Calculated properties

formula & case & method & remark & oxygen-17 quadrupolar coupling C_Q [MHz] & electric-field-gradient (EFG) asymmetry η \\
\hline
a-GaZnO (Ga:Zn = 2:1) & O atom (bonded to 2 Ga and 1 Zn; 2.93 Å from the defect) at interstitial H (charge -1; as H on metal; nearest metals Zn at 1.7 Å, Zn at 1.8 Å, Zn at 1.9 Å, Ga at 3.1 Å and Ga at 3.5 Å) & r²SCAN & such values missed their lab check; a learned potential made the glass; usually not the lowest form at this charge; includes a lasting rearrangement of the glass & 5.47 & 0.54 \\
amorphous indium gallium zinc oxide with an atomic ratio of In:Ga:Zn = 2:1:1 & O atom (neighbours Ga at 1.84 Å (which has 4 O), Zn at 2.19 Å (4 O), In at 2.26 Å (5 O), In at 2.35 Å (5 O); 2.91 Å from the defect) at an O vacancy (charge 0; the missing O was bonded to 2 In, 1 Ga and 1 Zn; nearest metals Ga at 1.7 Å, In at 2.0 Å, In at 2.2 Å, Zn at 2.2 Å and Zn at 3.1 Å) & LAK on r2SCAN geometries & such values missed their lab check; a learned potential made the glass; it may ionize in a larger cell & 3.59 & 0.82 \\